Task: estimate the r2SCAN result for fluorine replacing oxygen in HZO (P-1) (chemically ordered alloy, 2i lattice site, neighbour shell of 1 Hf, 2 Zr and 1 O with mean radius 2.20 Å).
Answer: Bader charge of the F atom (defect charge +1) -0.80 e

Task: estimate the ωB97X-D3(BJ) result for the gas-phase ligand exchange Rh(acac)(cod) + Zn(C2H5)2 → Rh(C2H5)(cod) + Zn(C2H5)(acac) (acac: acetylacetonate, cod: 1,5-cyclooctadiene).
Answer: transition-state entropy at 298 K and 1 bar (relative to the separated reactants, singlet path) -201.2 J/(mol K) and zero-point contribution to the transition-state enthalpy (relative to the separated reactants, singlet path) 1.3 kJ/mol

Task: estimate the PBE0-D3(BJ)//ωB97X-D3(BJ) result for gaseous Ti(tBu)Cl3 (name: (tert-butyl)trichlorotitanium) (remark: not checked against measurements).
Answer: vertical ionization energy 9.07 eV, vertical electron affinity 1.66 eV, adiabatic electron affinity 2.16 eV and anion vertical detachment energy 2.54 eV

Task: estimate the r2SCAN ΔSCF on r2SCAN+rVV10 geometries result for a C atom (in C9H27N3Sn; bonded to 3 H and C; one of 2 alike) of reacted Sn(iPr)(NMe2)3 (turned into C9H27N3Sn (with H2 from the slab, on O)) on α-cristobalite SiO<sub>2</sub>(101) surface with 4.9 single silanol groups per nm² (areal coverage of 0.61 per square nanometer) (remark: not checked against measurements; other products may be lower).
Answer: core-level C 1s binding-energy shift (relative to C bonded to 3 H and C in gaseous Sn(iPr)(NMe2)3) 0.00 eV, initial-state part of the C 1s shift (relative to C bonded to 3 H and C in gaseous Sn(iPr)(NMe2)3) 0.73 eV and final-state (screening) part of the C 1s shift (relative to C bonded to 3 H and C in gaseous Sn(iPr)(NMe2)3) -0.73 eV

Q: What does scalar-relativistic r2SCAN give for the isolated neutral O–W diatomic system (positive sign corresponds to δ+ on W, lowest electronic state obtained)?
A: The dipole moment (0.5 Å apart) is 0.02 D, the dipole moment (0.6 Å apart) is 0.27 D, the dipole moment (0.7 Å apart) is 0.31 D, the dipole moment (0.8 Å apart) is -3.99 D, the dipole moment (0.9 Å apart) is -3.20 D and the dipole moment (1 Å apart) is -3.69 D.

Task: estimate the r2SCAN on HSE06 geometries result for the phosphorus–fluorine complex (P<sub>Si</sub>–F<sub>C</sub>) in 4H-silicon carbide (4H polytype, charge +1, spin 1/2, on the hexagonal site of Si and the quasi-cubic site of C, about C1 symmetry, nucleus: C with 4 Si at 1.88 to 1.89 Å, 1.88 Å from the atom with the most spin).
Answer: net spin on the atom (in its Voronoi cell) 0.034 electrons

Q: What does a mean-field microkinetic model on r2SCAN+rVV10//rev-vdW-DF2 (worse than guessing on published processes) give for rhodium thermal ALD on a Rh(111) substrate with [Rh(Cp)(cod)] as precursor and O<sub>3</sub> and H<sub>2</sub> as first and second co-reactants (doses: 10 Pa for 2 s then 100 Pa for 10 s then 100 Pa for 10 s, with 5 s purges, cod: 1,5-cyclooctadiene) (remark: this model missed its lab check; the model has no sink for the precursor's carbon, so any that stays limits growth; the slab's lower magnetic state isn't used; self-limited growth)?
A: The net Rh growth per cycle (200 °C) is 1.1 atoms/nm², the net Rh growth per cycle (300 °C) is 1.4 atoms/nm² and the net Rh growth per cycle (400 °C) is 1.4 atoms/nm².

Q: What does detailed balance with unit sticking on rev-vdW-DF2 give for CH<sub>3</sub>OH on Mo(111) (remark: this method missed its lab check on binding energies)?
A: The log10 of the desorption rate constant in s⁻¹ (200 °C) is 6.9, the log10 of the desorption rate constant in s⁻¹ (300 °C) is 8.4 and the log10 of the desorption rate constant in s⁻¹ (400 °C) is 9.4.

Q: What does r2SCAN+rVV10 give for the etch step (*Si)(*SiH)2SiH + HF(g) → (*SiH)2SiHF + *SiH (HF breaking the Si-Si back bond) on Si(110), with one H on each top Si atom (1.25 nm² cell)?
A: The Si-F distance at the transition state (a bond that the reaction forms) is 1.99 Å, the Si-H distance at the transition state (a bond that the reaction forms) is 1.96 Å, the F-H distance at the transition state (a bond that the reaction breaks) is 1.03 Å, the Si-Si distance at the transition state (a bond that the reaction breaks) is 2.93 Å and the lower bound on the transition state's imaginary frequency is 365 cm-1.

Q: What does HSE06 on r2SCAN geometries give for SiGe (F-43m) with Al on 6.25% of the Ge sites (1.5×10²¹ cm⁻³) (ordered alloy, periodic array of neutral dopants, at the undoped r2SCAN lattice, no spin-orbit coupling) (remark: not checked against measurements)?
A: The number of free holes per dopant is 1 and the theoretical band gap of the undoped host is 1.091 eV.

Q: What does r2SCAN+rVV10 give for Pca2_1 ZrO<sub>2</sub>:Si with 3.12% Si on the cation sublattice and 3.12% uncompensated O vacancies on the O sublattice (zero external stress, one Zr<sub>31</sub>SiO<sub>62</sub> SQS supercell, one domain, index 1 for the long axis and 3 for the polar axis, pointing along P relative to fluorite) (remark: not checked against measurements)?
A: The piezoelectric constant e33 is -2.01 C/m², the piezoelectric constant e31 is -1.37 C/m², the piezoelectric constant e32 is -1.51 C/m², the piezoelectric constant e15 is -0.19 C/m² and the piezoelectric constant e24 is 0.87 C/m².

Task: estimate the PBE0-D3(BJ)/SMD//B3LYP-D4 with no outer waters result for the aqueous-phase substitution reaction [VOF(OH)(H<sub>2</sub>O)<sub>3</sub>]⁺ + HF → [VOF<sub>2</sub>(H<sub>2</sub>O)<sub>3</sub>]⁺ + H<sub>2</sub>O (remark: not checked against measurements, and ωB97M-V/SMD's mean absolute error on binding constants is 8.1 log units).
Answer: log10 of the equilibrium constant at 25 °C 0.7